Simulation summary

*CHNH → *HCN + *H over Pt(111) was studied in harmonic transition-state theory on optB88-vdW//rev-vdW-DF2 (remark: the same calculation in rev-vdW-DF2 missed its lab check on barriers), where its log10 of the forward rate constant in s⁻¹ at 200 °C equals 0.6, its log10 of the forward rate constant in s⁻¹ at 300 °C equals 2.8, its log10 of the forward rate constant in s⁻¹ at 400 °C equals 4.4 and its log10 of the reverse rate constant in s⁻¹ at 300 °C, per site at unit coverages equals 5.5.

a shorted metal-ferroelectric-metal structure of Pca2_1 HfO₂(001) with Ti-terminated TiN(111) as top and bottom electrodes (8 cation planes thick, rock-salt TiN strained to fit the film, abrupt single-domain model, polarization counted from cubic fluorite, with 1/2 O removed for each outermost cation at its top interface, polarized away from the top interface) was studied in RPBE on r2SCAN+rVV10 geometries (remark: not checked against measurements; includes any change in the interface's reconstruction), where its relative formation energy ΔEf (stoichiometric interface as zero, O₂ reservoir at 0 K, uncorrected) equals 4.83 eV per O removed.

Within PBEsol ΔSCF on HSE06 geometries, an O atom (bonded to 1 H at 0.96 Å, 1 Zn at 1.99 Å, 1 In at 2.17 Å and 1 Hf at 2.36 Å; bonded to the added H; 0.1 Å into the amorphous InGa3Zn2O8 from the interface) at a Ga vacancy with added 2 H (charge +2; spin moment 1 μB; 2.3 Å into the amorphous InGa3Zn2O8 from the interface) in a stack of HfO₂ on InGa₃Zn₂O₈ (both amorphous) (remark: atoms' shifts narrowly missed their lab check; one small model of the interface; includes a wider rearrangement of the stack; an unsure alignment; atoms move off their sites; the passivant doesn't stay bonded at the defect) is found to have an initial-state contribution to the O 1s core-level shift relative to the same atom without the defect of 1.46 eV and a contribution of final-state screening to the oxygen 1s XPS shift compared with the same atom without the defect of 0.72 eV.

Within harmonic transition-state theory on RPBE//rev-vdW-DF2, the reaction IrCp(CO)2* → Ir(cyclo[CCHCHCHCH])(CO)2* + H* on Ir(211) precovered with 5.5 H per nm² (1.82 nm² cell) (remark: an adsorbate's ring lies on the surface, and has nearly left its metal; may be too fast, as any rise to the separated fragments isn't counted) is found to have a log10 of the forward rate constant in s⁻¹ at 200 °C of 8.5, a log10 of the forward rate constant in s⁻¹ at 300 °C of 9.6 and a log10 of the forward rate constant in s⁻¹ at 400 °C of 10.3.

The etch step *OH + *OH → *O + H2O(g) (H2O forming from OH and a neighbouring OH; once the site has reacted with 2 HF) on wurtzite-phase ZnO (101̄0) surface without adsorbates (simulation box with 1.34 nm² in-plane area) was studied in r2SCAN+rVV10 (remark: the initial surface may have a lower form), where its pre-reaction highest occupied energy level of the slab with respect to vacuum equals -6.20 eV and its lowest unoccupied level of the slab relative to the vacuum level before reaction equals -4.95 eV.

Within r2SCAN on r2SCAN+rVV10 geometries, an O atom (bonded to C, and to Ge of the surface; accepting an H bond from O) of intact adsorbed hexafluoroacetylacetone (enol) on pristine p(2×2)-reconstructed Ge(100) with buckled dimers (coverage 0.78 × 10¹⁴ cm⁻²) is found to have a ground-state q_Bader(O) of -1.20 e, a final-state partial charge on O from Bader analysis, including the charge of the core hole of -0.73 e and a Bader electron gain ΔN of the adsorbate in response to core ionization (overestimates the transferred charge) of 0.35.

Within r2SCAN ΔSCF on HSE06 geometries, an Al atom (bonded to 4 O at 1.74 to 1.81 Å; 2.8 Å from the defect's centre; 1.7 Å into the amorphous Al2O3 from the interface) at an O vacancy (charge 0; 0.9 Å into the amorphous Al2O3 from the interface) in a stack of amorphous ZrO2 on amorphous Al2O3 (remark: atoms' shifts narrowly missed their lab check; one small model of the interface; includes a wider rearrangement of the stack; the frozen core made Al's shifts 12% off in test molecules) is found to have an Al 2p core-level shift relative to the same atom in the defect-free structure of 0.05 eV.

Within rev-vdW-DF2, SiH₂SiH₂ adsorbed on Ni-terminated δ-Ni₂Si(100) (axes b < a < c) precovered with 13.4 Si per nm² (slab area 1.05 × 10⁻¹⁴ cm² per cell) (remark: the surface itself rearranges) is found to have a net QTAIM charge on the adsorbate of 0.13 e, a ΔWF on adsorption of -0.21 eV and a highest harmonic wavenumber of the adsorbate of 2128 cm-1.